Computed values

Task: estimate the DFT-PBEsol result for Ga2Hf4CN (P-3m1).
Answer: formation energy per atom -1.02 eV atom⁻¹

Task: estimate the DFT (LDA) result for ordered AlP0.5As0.25Sb0.25 (Amm2).
Answer: formation energy per atom -0.41 eV atom⁻¹

Task: estimate the WC result for Ta2MgO6 (Imm2).
Answer: formation energy per atom -2.95 eV atom⁻¹

Q: What does DFT-HSE06 give for CdYCsCl6 (P312)?
A: The formation energy per atom is -2.02 eV atom⁻¹.

Task: estimate the DFT-r2SCAN result for ZnSiN2 (I-42d).
Answer: formation energy per atom -0.96 eV atom⁻¹

Task: estimate the DFT-r2SCAN result for TiHfOS (P63mc).
Answer: formation energy per atom -1.89 eV atom⁻¹

Q: What does DFT-r2SCAN give for ScKS2 (R-3m)?
A: The formation energy per atom is -2.06 eV atom⁻¹.

Task: estimate the DFT (LDA) result for HfRuNiZn (Pmmm).
Answer: formation energy per atom -0.46 eV atom⁻¹

Q: What does DFT-HSE06 give for Y2Au2Ga (Cmmm)?
A: The formation energy per atom is -0.80 eV atom⁻¹.

Q: What does rev-vdW-DF2 give for Sn3Si6C (Imm2)?
A: The formation energy per atom is 0.40 eV atom⁻¹.

Task: estimate the DFT-HSE06 result for CaGeC (P4/nmm) (remark: doubtful: it includes the strain energy of another functional's geometry).
Answer: formation energy per atom 0.23 eV atom⁻¹

Q: What does r2SCAN-L give for MnIrCoGe (F-43m)?
A: The formation energy per atom is -0.28 eV atom⁻¹.